First-principles data

formula	space group	case	functional	optical constant n of the film at a wavelength of 600 nm	600 nm k value of the film
chalcopyrite CuGaTe2	I-42d	gap: HSE06, wavelength: 600, pitch: 270, height: 300	r²SCAN with the gap of HSE06, with independent particles	4.07	0.38